Compound; Space group; System; Functional; Remark; Longest Al-N distance at maximum stress among pairs that are neighbours in the undeformed lattice [Å]; Longest Be-N distance at maximum stress among pairs that are neighbours in the undeformed lattice [Å]
AlN (aluminum nitride); P6_3mc; ordered alloy formed by replacing 1 out of every 8 Al atoms with Be, wurtzite structure, neutral Al7BeN8 cell of symmetry P3m1, in tension along [0001], other stresses relaxed; r²SCAN; the cell distorts with no load, and only one orientation of that was followed; 2.23; 1.74